Computed values

## bcc Na(110) on an orthorhombic Nb5B6(010) substrate
r²SCAN+rVV10 results
separation work: 1.27 J m⁻²
shortest distance across the interface: 3.32 Å
Φ(film) − Φ(substrate): -1.12 eV

## cubic TiN(100) on an orthorhombic OsAs2(101) substrate
r²SCAN+rVV10 results
shortest distance across the interface: 1.94 Å
interface dipole barrier: -1.31 eV

## SiO2(001) [P41212] contacted by cubic MgPd(100)
r²SCAN+rVV10 with HSE06 band edges results
remark: this method failed a lab check: a barrier's change between two metals on one substrate
Ec − EF at the interface: 2.38 eV
EF − Ev at the interface: 5.18 eV

## β-(In0.25Ga0.75)2O3/β-AlIn0.5Ga0.5O3 interface, (−201) orientation, at the in-plane lattice constant of β-(In0.25Ga0.75)2O3
a dielectric-dependent hybrid with spin–orbit coupling results
remark: this method failed a lab check: barrier for holes
valence band offset Ev(first layer) − Ev(second layer): 0.164 eV

## CdBr2/Mo0.75W0.25Te2 heterobilayer
r²SCAN+rVV10 with HSE06 band edges results
remark: this method failed a lab check: barrier for holes
valence band offset Ev(bottom layer) − Ev(top layer): 2.92 eV

## cubic BaSnO3(100)/rhombohedral NaYS2(0001) heterojunction, lattice match 3
r²SCAN+rVV10 with HSE06 band edges results
valence band offset Ev(film) − Ev(substrate): -1.29 eV
conduction band offset Ec(film) − Ec(substrate): -1.89 eV

## fcc Cu(111) on a tetragonal CuAlS2(101) substrate, lattice match 2
r²SCAN+rVV10 results
shortest distance across the interface: 2.26 Å
interface dipole barrier: 0.306 eV

## Ge/Si0.03125Ge0.84375Sn0.125 interface, (001) orientation, at the in-plane lattice constant of Si0.03125Ge0.84375Sn0.125
HSE06 with spin–orbit coupling results
conduction band offset Ec(second layer) − Ec(first layer): -0.0530 eV
valence band offset Ev(first layer) − Ev(second layer): -0.0123 eV
theoretical band gap Eg of the first layer: 0.427 eV
theoretical band gap Eg of the second layer: 0.362 eV